Simulation summary

Compound  System  Functional  Remark  Transition-state destabilisation relative to the clean surface, both energies referenced to the gas (positive = less stable) [eV]
SiH2Cl2* → SiH2Cl* + Cl* on CoSi(100) (Co/Si-terminated) with 1.3 nm⁻² of preadsorbed N,N'-diisopropylacetamidinate  1.56 nm² cell, iPr-amd: N,N'-diisopropylacetamidinate  optB88-vdW//rev-vdW-DF2  the same calculation in rev-vdW-DF2 missed its lab check on clean surfaces' barriers; the barrier may be too high, as the path starts above the reactants' lowest state; the clean surface's value is doubtful; the clean surface's cell may differ in width  0.06